First-principles data

Calculations on a defect pair of a Zr atom occupying an Al lattice site and a Ca atom occupying an Al lattice site in sapphire (aluminum oxide) (charge -1, spin 1/2, about C3 symmetry, nucleus: Al with 6 O at 1.81 to 2.00 Å, 2.89 Å from the atom with the most spin, mean of 3 alike) with PBEsol on HSE06 geometries (remark: the isotropic part lacks core polarization) yield an a_iso(²⁷Al) of 10.5 MHz and a ²⁷Al dipolar hyperfine coupling b (A∥ = a_iso + 2b) of 0.49 MHz. Calculations on a defect pair of a Zn atom occupying an Al lattice site and an O atom occupying a N lattice site in w-aluminum nitride (charge +1, spin 1/2, about Cs symmetry, nucleus: Al with 4 N at 1.87 to 1.91 Å, 1.91 Å from the atom with the most spin) with r2SCAN on HSE06 geometries (remark: the isotropic part lacks core polarization) yield an a_iso(²⁷Al) of -17.8 MHz and a ²⁷Al dipolar hyperfine coupling b (A∥ = a_iso + 2b) of 0.99 MHz.